r2SCAN+U run on BeMn2F6 (C2/c) finished: mean atomic volume = 11.4 Å3/atom
HSEsol run on spinel Y2MgS4 finished: calculated direct band gap = 2.68 eV, crystallographic density D_x = 3.25 g/cm³, energy relative to the most stable decomposition products = 31 meV/atom [experiment: Y2MgS4 (α, Yb3S4 type, Pnma): density 3.64 g/cm³ (low-temperature modification, X-ray)]